Crystal & Symmetry & Case & Method & Remark & Result \\
\hline
Ti$_3$Ni$_3$GeSi$_2$ & P$\bar{6}$2m, No. 189 & (10$\bar{1}$0) facet, 5.3 Å thick film & r²SCAN & - & near-Fermi-level density of states (DOS, window half-width ≈ 0.2 eV) 1.029 states/eV per atom \\
AmOCl & P4/nmm, No. 129 & - & r²SCAN & doubtful & near-Fermi-level density of states (DOS, window half-width ≈ 0.2 eV) 0.565 states/eV per atom; degree of spin polarisation around E$_F$ 100 % \\
Ir$_3$Rh$_2$ & I4/mmm, No. 139 & (110) facet, 3.8 Å thick film & r²SCAN & - & mean NN distance 2.547 Å; z$_{max}$ − z$_{min}$ of the slab's atomic positions 1.844 Å; smallest interatomic separation 2.484 Å \\
Hf$_2$TaGe$_2$ & P4/mbm, No. 127 & $\mathrm{Vac_{Ge}}^{0}$ center, 30 atoms per supercell & BLYP & - & near-Fermi-level density of states (DOS, window half-width ≈ 0.4 eV) 0.578 states/eV per atom \\
NbCoSi & Pnma, No. 62 & - & AM05 & - & near-Fermi-level density of states (DOS, window half-width ≈ 0.4 eV) 0.543 states/eV per atom \\
TlGeVCl6 & P312 & - & PET-OMat-S (machine-learned potential) & - & elastic stiffness coefficient c$_{44}$ 6.12 GPa; ν$_{VRH}$ 0.345 \\
VHf$_2$SeS$_5$ & Cm, No. 8 & - & LDA & doubtful: it includes the strain energy of another functional's geometry & enthalpy of formation -1.49 eV atom⁻¹ \\
Sc$_2$Pd$_2$Sn & P4/mbm, No. 127 & (100) facet, 7.5 Å thick film & MS1 & doubtful: it includes the strain energy of another functional's geometry & γ$_{surf}$ 1.48 J/m^2 \\
Sc3AsSeS & Imm2 & - & HSE & - & atomic volume 19.3 Å^3/atom \\
CoB$_2$O$_4$ & C2/c, No. 15 & $\mathrm{Sb_{Co}}$ center, dopant: Sb, 25% & PBEsol+U & not the ground state & cell spin magnetic moment 8 μB; largest on-site spin moment 2.563 μB \\
NaIrS$_2$ & R$\bar{3}$m, No. 166 & $\mathrm{Na_{Ir}}^{0}$ center, 28 atoms per supercell & WC & - & calculated widest DOS gap near the Fermi level E$_F$ 1.128 eV; calculated energy of the lowest unoccupied state relative to the highest occupied state 0.000 eV \\
Ga$_6$Te$_4$SeS & - & nanosheet & r²SCAN & - & calculated widest DOS gap near the Fermi level E$_F$ 1.933 eV; calculated energy of the lowest unoccupied state relative to the highest occupied state 1.933 eV \\
VPd5Au2 & I4/mmm & neutral H interstitial, 32-atom cell, from the pure elements & GGA-PBEsol & doubtful: it relaxed to a cell whose proportions differ from the given one's by over 8% & E$_f$ 0.00 eV \\
Sr2Ag & C2/m & (110) surface, 12.0 Å film & r²SCAN & - & near-Fermi-level density of states (DOS, window half-width ≈ 0.2 eV) 0.777 states/eV per atom \\
FrAsH & C2/m & - & HSEsol & - & calculated minimum direct energy gap 1.167 eV; hole effective mass m$_h$* harmonically averaged over directions 0.587 m0 \\
MgHg$_2$S$_3$ & Imm2, No. 44 & (010) facet, 18.4 Å thick film & optB86b-vdW & - & calculated minimum direct energy gap 0.918 eV \\
ScNbO$_4$ & Pnc2, No. 30 & $\mathrm{Hf_{Nb}}$ center, 1 in every 4 substituted & mBEEF & - & cell spin magnetic moment 1 μB; largest on-site spin moment 0.237 μB \\
Ba$_3$ZnN$_2$O & P4/mmm, No. 123 & $\mathrm{Ge_{N}}$ center, 1 in every 8 substituted & r²SCAN & - & cell spin magnetic moment 1 μB; largest on-site spin moment 0.165 μB \\
LiMgCl$_2$Br & P2$_1$/m, No. 11 & $\mathrm{Vac_{Li}}^{0}$ center, 30 atoms per supercell & r²SCAN & - & avg. 1NN radial relaxation around the defect (+ outward, − inward) 0.060 Å; max. displacement of host atoms 0.253 Å \\
CaGa3Al & I4mm & Cd substituting for Al, 1 in 9 & r²SCAN & - & substitutional energy 0.18 eV \\
Ca$_3$PdAl$_3$Ge$_2$ & P$\bar{6}$2m, No. 189 & (10$\bar{1}$0) facet, 12.0 Å thick film & GGA-PBEsol & - & calculated band gap E$_g$ 0.00 eV \\
Ba$_2$Au$_2$SnAs & P$\bar{6}$m2, No. 187 & $\mathrm{Ga_{As}}$ center, 1 in every 4 substituted & PET-OMAD-S (machine-learned potential) & - & substitutional energy 0.83 eV \\
WMo$_3$Se$_7$Te & P3m1, No. 156 & $\mathrm{In_{W}}$ center, 1 in every 4 substituted & MS0 & doubtful: it includes the strain energy of another functional's geometry & substitutional energy 4.36 eV \\
Hf3Si3N8 & C2 & neutral N vacancy (site 4 of 4), 28-atom cell & GGA-PBEsol & - & cell spin magnetic moment 0.932 μB; largest on-site spin moment 0.302 μB \\